Simulation summary

At the HSE06 on r2SCAN geometries level, the I2-type BSF on (0001) in CdS (P6_3mc) (repeat distance 47 Å) shows a calculated decrease in band gap of 0.023 eV, a ΔEv relative to the perfect crystal of 0.006 eV, an E_CBM − E_CBM(perfect crystal) of -0.016 eV and a calculated band gap of the perfect crystal of 2.194 eV. According to rev-vdW-DF2//r2SCAN+rVV10, the etch step *MoCl2 + *Cl → MoCl3(g) (the Mo is an adatom, and takes Cl from the terrace) on Mo(110) with 3.6 Cl per nm² on its terrace (1.12 nm² cell) (remark: not checked against measurements) has a reaction energy to the adsorbed product in its lowest form found of 0.96 eV. According to PBE0-D3(BJ)//ωB97X-D3(BJ), the polar dissociation of an isolated W(C2H4)(CO)5 molecule to W(CO)5⁻ and C2H4⁺ by electron impact (remark: not checked against measurements) has a thermochemical threshold at 0 K of 9.42 eV. According to DD-PBE0 on r2SCAN geometries, an interstitial metal atom, Ru, in organosilicate low-k dielectric (SiCOH) with [CH3]/[Si] = 2/3 (charge 0 e, most stable site in each amorphous cell, cell-averaged) (remark: not checked against measurements; the glass is a bond-switching model) has a solution energy relative to a free Ru atom of -0.45 eV.